Zn$_2$Cd$_5$SSe$_6$ (space group R3m) / r²SCAN+D4 (remark: doubtful: it includes the strain energy of another functional's geometry) / formation energy: -0.8 eV per atom
Sn$_2$ZrHfSe$_8$, isolated sheet, uniaxial Δa/a$_0$ = +2.4% at fixed transverse dimensions, with a the shortest lattice vector / PBEsol / work function: 5.9 eV
Ta$_2$BaLi$_2$O$_7$ (space group I4/mmm), under uniaxial strain of +1.5% in the [110] direction / PET-OMat-S (machine-learned potential) / energy relative to the unstrained cell: 2.024 meV/atom / uniaxial stress, positive in tension: 3.465 GPa
MoNbC$_2$ (space group Pmm2), +0.5% isotropic strain within the (001) plane / r2SCAN / calculated band gap: 0.0 eV
CuInSn2P4 (space group I-4) / PBE (remark: doubtful: the gap is so narrow that the bands may be inverted) / electron effective mass: 0.03 electron masses
Sn$_2$Ba$_2$Se$_3$Te$_3$ (space group Cm) / LDA / formation energy: -0.8 eV per atom
Fe$_2$CoMn (space group C2/m), applied [100]–[010] shear of +3.38% / PBEsol (remark: doubtful) / density of states within about 0.2 eV of the Fermi level: 1.577 states/eV per atom / mean Fermi velocity: 2.473 10⁵ m/s / spin polarisation near the Fermi level: 1.10 % / largest spin moment on one atom: 1.243 μB / energy relative to the unstrained cell: 3.947 meV/atom / shear stress: 3.582 GPa
Mo$_3$WSe$_2$Te$_6$ (space group P3m1) / rVV10 / electron effective mass: 0.87 electron masses
Cu (space group Fm-3m) / r2SCAN / density of states within about 0.2 eV of the Fermi level: 0.284 states/eV per atom / mean Fermi velocity: 11.51 10⁵ m/s
NiPdGeSi (space group Pm) / PBE / volume: 15 Å³ per atom
PtSnS$_4$ (space group P2/m) / PBE+D3(BJ) / volume: 20 Å³ per atom
LuInO$_3$ (space group R32), at the lattice parameters of GaLuO$_3$ / r²SCANh / calculated band gap: 4.3 eV